Simulation summary

Within r2SCAN, Hf4Re3Al (Pmmm) is found to have a net magnetic moment of 0.00 μB per atom.

the Sc2Ge2O7(100) surface (Fd-3m, no. 227) was studied in band alignment in G0W0 (on r²SCAN's bands) (remark: a learned potential puts a cut that couldn't be used 0.37 J/m² lower), where its ionisation energy by G0W0 equals 9.04 eV and its electron affinity by G0W0 at the most stable face equals 2.58 eV.